DFT results

crystal  space group  theory  remark  result
Na₂InBi  Cmcm  r²SCAN  without LO-TO splitting  highest optical phonon frequency at Γ 172 cm^-1
Na4BaP2  R-3m  r²SCAN  -  hole effective mass m_h* harmonically averaged over directions 0.789 m_e